Calculated properties

Calculations on the entrance-channel complex of the gas-phase TaH2(CH3O)3 + AlH3 → TaH3(CH3O)2 + AlH2(CH3O) exchange reaction (calculated as a singlet) with ωB97X-D3(BJ) yield a Ta–O distance (bond broken in the reaction) of 1.90 Å, a Mayer bond order for the tantalum–oxygen bond that undergoes cleavage in the reaction of 1.12, an Al–H distance (bond broken in the reaction) of 1.70 Å, a Mayer bond order for the aluminum–hydrogen bond that undergoes cleavage in the reaction of 0.49, a Ta-H internuclear distance for the bond formed in going from reactants to products of 1.95 Å and a Mayer bond index of the Ta-H bond that the reaction creates of 0.44.